Simulation summary

crystal & space group & method & Debye temperature (elastic) [K] \\
\hline
In$_{2}$GaNAs$_{2}$ & P3m1 & HSE06 hybrid DFT & 287.9 \\
Ta$_{3}$AsP$_{2}$ & Fdd2 & PET-MAD-S 1.6 (machine-learned potential) & 387.2 \\